Calculated properties

compound & space group & method & remark & highest zone-center phonon frequency [cm⁻¹] \\
\hline
NbRuCa₂O₆ & P4/mmm & SevenNet-l3i5 (machine-learned potential) & without LO-TO splitting & 766 \\